PET-OMAD-S (machine-learned potential) gives a neutral native Ru interstitial in La2Ru2GeSi in P4mm, No. 99 (24-atom supercell, elemental reference states) an E_form of 1.31 eV.
rVV10 predicts that S replacing Te in Zn4Se3Te in Pmm2, No. 25 (1/4 substitution) has a calculated largest Eg near the Fermi energy of 1.107 eV and a calculated E_LUMO − E_HOMO of 1.107 eV.
HISS predicts that Pd5PtCu4 in P2/m, No. 10 (remark: doubtful: the k-mesh, or the interpolation on it, may be too coarse) has a near-Fermi-level density of states (DOS, window half-width ≈ 0.4 eV) of 0.541 states/eV per atom.
hybrid DFT (HSE06) gives K replacing Cs in CsCaAt3 in P6_3/mmc, No. 194 (1/6 substitution) (remark: doubtful: a reported test of magnetic order or of stability may not show what is said of it) an energy of substitution of 0.54 eV.